SevenNet-0 (machine-learned potential) run on Cd3PbSe4 [R3m] (remark: without LO-TO splitting) finished: highest Γ-point phonon frequency = 176 cm-1
DFT (PBE) run on SnGe3S2Se2 [Imm2], at a pressure of 2 GPa finished: calculated direct band gap = 0.338 eV
MACE-MPA-0 (machine-learned potential) run on lead indium tantalate (Pb2InTaO6) [P4/mmm] (remark: without LO-TO splitting) finished: highest Γ-point phonon frequency = 738 cm-1
LAK run on NiPd2RuGe2 [P-4m2] finished: DOS within ~0.2 eV of E_F = 0.681 states/eV per atom